{"formula": "MoNCl3", "sg": "P-1", "case": "two-dimensional structure, 2 ML", "xc": "r2SCAN+rVV10", "average nearest-neighbor distance [Å]": 2.052, "distance between the outermost atomic planes [Å]": 12.74, "average spacing between adjacent layers [Å]": 6.724}
{"formula": "LiSr2AgO4", "sg": "P4/mmm", "case": "neutral Sr vacancy, 32-atom cell, from the pure elements", "xc": "MS-PBEl", "remark": "doubtful: it includes the strain energy of another functional's geometry", "energy of formation [eV]": 8.2}
{"formula": "Ca5Au2", "sg": "C2/c", "case": "(001) face, 11.4-Å-thick slab", "xc": "HSE12s", "remark": "doubtful: it includes the strain energy of another functional's geometry", "specific surface energy [J/m²]": 0.6}
{"formula": "Heusler TaCo2Al", "case": "Fe_Al, 1/8 substitution", "xc": "r2SCAN+rVV10", "substitution energy [eV]": 1.3}
{"formula": "Be2Cd5GaSe8", "sg": "I222", "case": "two solute atoms far from each other", "xc": "BEEF-vdW", "remark": "doubtful: it includes the strain energy of another functional's geometry", "pair interaction energy E_int (negative values indicate attraction) [eV]": -0.280}
{"formula": "Li2BaNb2O7", "sg": "I4/mmm", "case": "neutral Nb_i, 24-atom host supercell, chemical potentials taken from the elemental phases", "xc": "WC", "remark": "doubtful: it includes the strain energy of another functional's geometry", "energy of formation [eV]": 0.0}
{"formula": "La3In2Ga", "sg": "P-3m1", "case": "(10-10) face, 4.7-Å-thick slab", "xc": "DFT-r2SCAN", "N(E) within ~0.2 eV of EF [states/eV per atom]": 0.875}
{"formula": "orthorhombic PdSi", "case": "(110) face, 8.7-Å-thick slab", "xc": "DFT-r2SCAN", "average nearest-neighbor distance [Å]": 2.372, "slab thickness between the outermost nuclei [Å]": 7.771, "minimum atomic pair distance r_min [Å]": 2.289}
{"formula": "Co5Ag3", "sg": "P3m1", "xc": "HSE12", "remark": "doubtful: the run may have ended in a false, metastable or unconverged electronic or spin state", "N(E) within ~0.4 eV of EF [states/eV per atom]": 0.248, "spin polarization P close to the Fermi level [%]": -13.39, "largest single-site spin moment (m_max) [μ_B]": 2.378}
{"formula": "Hf2RuAu6", "sg": "C2/m", "case": "(001) surface, 6.2 Å film", "xc": "PET-OMat-S (machine-learned potential)", "specific surface energy [J/m²]": 1.4}
{"formula": "ScRhAs", "sg": "Pnma", "case": "(001) face, 7.5-Å-thick slab", "xc": "DFT-r2SCAN", "calculated Eg [eV]": 0.0}
{"formula": "HfTe3", "sg": "P21/m", "xc": "rVV10", "N(E) within ~0.4 eV of EF [states/eV per atom]": 0.359, "GH [GPa]": 16.23, "polycrystalline Young's modulus (Hill) [GPa]": 42.47, "ν_VRH": 0.308}
{"formula": "LiZrCoGe", "sg": "F-43m", "case": "neutral Va_Co, calculated in a cell of 32 atoms", "xc": "TM", "calculated largest Eg near the Fermi energy [eV]": 0.684, "calculated highest occupied to lowest unoccupied eigenvalue gap [eV]": 0.000}
{"formula": "WFeCo2", "sg": "P4/mmm", "case": "Mn_Fe, 1/8 substitution", "xc": "DFT-PBEsol", "remark": "doubtful: the cells may be in different spin or electronic states, so their differences needn't come from the stated change", "substitution energy [eV]": 0.1}
{"formula": "Ti3Nb2Al2", "sg": "R-3m", "case": "neutral Al_Ti (next to 4 Al, 6 Nb and 4 Ti), 28-atom host supercell, chemical potentials taken from the elemental phases", "xc": "PET-MAD-S 1.6 (machine-learned potential)", "energy of formation [eV]": -0.3}
{"formula": "Ir3Pt", "sg": "P4/mmm", "case": "neutral Va_Pt, Ir-rich limit, 48-atom supercell", "xc": "AM05", "remark": "doubtful: it includes the strain energy of another functional's geometry", "energy of formation [eV]": 2.0}
{"formula": "Pd3PtSn8", "sg": "Pm-3m", "xc": "PET-MAD-S 1.6 (machine-learned potential)", "V/N [A^3/atom]": 23}
{"formula": "BaMgAsH", "sg": "P4/nmm", "case": "(100) face, 11.0-Å-thick slab", "xc": "DFT-r2SCAN", "IP [eV]": 3.9}
{"formula": "MgLuAlO4", "sg": "R3m", "case": "neutral Mg-on-Al antisite, 28-atom cell, from the pure elements", "xc": "SevenNet-0+D3(BJ) (machine-learned potential)", "energy of formation [eV]": 2.0}
{"formula": "rock-salt ThC", "case": "(001) face, 5.3-Å-thick slab", "xc": "DFT-PBEsol", "N(E) within ~0.2 eV of EF [states/eV per atom]": 0.281}
{"formula": "rock-salt AgCl", "sg": "Fm-3m", "case": "Te substituting for Cl, 6.25% Te", "xc": "DFT-PBEsol", "remark": "doubtful: the cells may differ in a second way, such as a distortion that only some of them made, so their differences needn't come from the stated change", "unit-cell parameter a [Å]": 5.486, "average nearest-neighbor distance at the 6-coordinate dopant site [Å]": 2.735, "relative change in volume per atom [%]": 1.922}
{"formula": "Co3Si", "sg": "P63/mmc", "case": "Mo_Co, 1/18 substitution", "xc": "DFT-PBEsol", "N(E) within ~0.4 eV of EF [states/eV per atom]": 1.238}
{"formula": "CaCrNiP2", "sg": "F222", "xc": "DFT-r2SCAN", "N(E) within ~0.4 eV of EF [states/eV per atom]": 0.570}
{"formula": "Ti4Al", "sg": "Imma", "xc": "DFT-r2SCAN", "calculated Eg [eV]": 0.0}